DFT results

| Formula | Symmetry | System | Method | Result |
|---|---|---|---|---|
| MgAl2ZrO6 | P4/mmm | - | MACE-MPA-0+D3(BJ) (machine-learned potential) | ΔEf -2.88 eV atom⁻¹ |
| WMoS4 | - | sheet | revTPSS | E_vac − E_CBM 4.02 eV |